Computed values

PBEsol+DMFT run on Ag2Ru5 (I4/mmm, tetragonal), same cell size and shape as Ag2Cu5 finished: largest lasting moment of a d shell in the paramagnet = 0.162 μB, largest instantaneous moment of a d shell = 1.576 μB, mass enhancement of the quasiparticles = 1.209
PBEsol+DMFT run on V3GaN (Cmcm, orthorhombic) finished: largest lasting moment of a d shell in the paramagnet = 0.258 μB, largest instantaneous moment of a d shell = 1.869 μB, mass enhancement of the quasiparticles = 1.369
PBEsol+DMFT run on HfNb2C3 (P-3m1, trigonal) finished: largest lasting moment of a d shell in the paramagnet = 0.074 μB, largest instantaneous moment of a d shell = 1.651 μB, mass enhancement of the quasiparticles = 1.039
PBEsol+DMFT run on Nb4AsP3 (C2, monoclinic) finished: largest lasting moment of a d shell in the paramagnet = 0.065 μB, largest instantaneous moment of a d shell = 1.719 μB
PBEsol+DMFT run on cubic BaCrO3 (remark: not the ground state) finished: largest lasting moment of a d shell in the paramagnet = 1.847 μB, largest instantaneous moment of a d shell = 2.375 μB, mass enhancement of the quasiparticles = 3.361
PBEsol+DMFT run on Hf2Ta3VC6 (P3m1, trigonal) finished: largest lasting moment of a d shell in the paramagnet = 0.200 μB, largest instantaneous moment of a d shell = 1.765 μB, mass enhancement of the quasiparticles = 1.086
PBEsol+DMFT run on ZrRuAl (Cmcm) finished: largest lasting moment of a d shell in the paramagnet = 0.000 μB, largest instantaneous moment of a d shell = 1.466 μB, mass enhancement of the quasiparticles = 1.048
PBEsol+DMFT run on Ta4WV (P4/mmm) finished: largest lasting moment of a d shell in the paramagnet = 0.500 μB, largest instantaneous moment of a d shell = 1.905 μB, mass enhancement of the quasiparticles = 1.146
PBEsol+DMFT run on TaRhFe (P6_3/mmc, hexagonal) finished: largest lasting moment of a d shell in the paramagnet = 0.392 μB, largest instantaneous moment of a d shell = 1.743 μB, mass enhancement of the quasiparticles = 1.394
PBEsol+DMFT run on Fe2CoIr6 (P-31m, trigonal), ε_biax = +1.5% in the (0001) plane finished: largest lasting moment of a d shell in the paramagnet = 1.930 μB, largest instantaneous moment of a d shell = 2.453 μB
PBEsol+DMFT run on La2Pd2PBiO2 (P4mm, tetragonal) finished: largest lasting moment of a d shell in the paramagnet = 0.010 μB, largest instantaneous moment of a d shell = 0.688 μB, mass enhancement of the quasiparticles = 1.009
PBEsol+DMFT run on ZrVPb (I4/mmm, tetragonal), same cell size and shape as ZrVSb finished: largest lasting moment of a d shell in the paramagnet = 0.575 μB, largest instantaneous moment of a d shell = 2.011 μB, mass enhancement of the quasiparticles = 1.387
PBEsol+DMFT run on α-vanadium pentoxide finished: largest lasting moment of a d shell in the paramagnet = 0.000 μB, largest instantaneous moment of a d shell = 1.463 μB
PBEsol+DMFT run on Ba2PdAgC (P4/mmm, tetragonal) finished: largest lasting moment of a d shell in the paramagnet = 0.008 μB, largest instantaneous moment of a d shell = 0.789 μB, mass enhancement of the quasiparticles = 1.005
PBEsol+DMFT run on Ti2WAl3 (Cmmm, orthorhombic) finished: largest lasting moment of a d shell in the paramagnet = 0.177 μB, largest instantaneous moment of a d shell = 1.624 μB, mass enhancement of the quasiparticles = 1.132
PBEsol+DMFT run on SrTiF5 (C2/c, monoclinic) finished: largest lasting moment of a d shell in the paramagnet = 0.987 μB, largest instantaneous moment of a d shell = 1.216 μB
PBEsol+DMFT run on Rh2PtSn (P4/mmm, tetragonal) finished: largest lasting moment of a d shell in the paramagnet = 0.086 μB, largest instantaneous moment of a d shell = 1.219 μB, mass enhancement of the quasiparticles = 1.122
PBEsol+DMFT run on Ru2B3 (P6_3/mmc, hexagonal) finished: largest lasting moment of a d shell in the paramagnet = 0.065 μB, largest instantaneous moment of a d shell = 1.511 μB, mass enhancement of the quasiparticles = 1.115
PBEsol+DMFT run on Sn2MoSiO6 (R3, rhombohedral) finished: largest lasting moment of a d shell in the paramagnet = 1.811 μB, largest instantaneous moment of a d shell = 2.152 μB
PBEsol+DMFT run on molybdenum dinitride (MoN2) (P-6m2, hexagonal), at 10 gigapascals finished: largest lasting moment of a d shell in the paramagnet = 0.071 μB, largest instantaneous moment of a d shell = 1.657 μB
PBEsol+DMFT run on CdMn4Se4Te (Cm, monoclinic) (remark: not the ground state) finished: largest lasting moment of a d shell in the paramagnet = 4.798 μB, largest instantaneous moment of a d shell = 4.819 μB
PBEsol+DMFT run on Fe3Cu (P6_3/mmc, hexagonal) finished: largest lasting moment of a d shell in the paramagnet = 1.949 μB, largest instantaneous moment of a d shell = 2.459 μB, mass enhancement of the quasiparticles = 5.179
PBEsol+DMFT run on Ti4AlC2S (P-6m2, hexagonal) finished: largest lasting moment of a d shell in the paramagnet = 0.011 μB, largest instantaneous moment of a d shell = 1.558 μB, mass enhancement of the quasiparticles = 1.142
PBEsol+DMFT run on layered lithium niobite finished: largest lasting moment of a d shell in the paramagnet = 0.017 μB, largest instantaneous moment of a d shell = 1.511 μB